crystal  case  method  remark  O K-edge absorption cross section at the 1st of 4 peaks [Mb]  σ_peak (O K-edge, 2nd of 4 peaks) [Mb]  O K-edge XAS peak height (absolute cross section, 3rd of 4 peaks) [Mb]  maximum cross-section of the 4th of 4 peaks in the O K-edge absorption spectrum [Mb]
amorphous InGaZnO₄ with a low mass density of 5.24 g cm⁻³  O atom (neighbours Ga at 1.92 Å (which has 3 O), Zn at 1.93 Å (3 O), Zn at 1.94 Å (4 O), Zn at 2.08 Å (4 O); 2.83 Å from the defect) at an O vacancy (charge 0; the missing O was bonded to 2 Ga and 1 Zn; nearest metals Ga at 1.5 Å, Ga at 1.6 Å, Zn at 1.9 Å, Zn at 3.1 Å and Ga at 3.7 Å), 1 eV broadening, energy scale calibrated to ZnO's measured peak  r²SCAN with half a core hole  not checked against measurements; a learned potential made the glass  1.06  1.04  0.81  0.52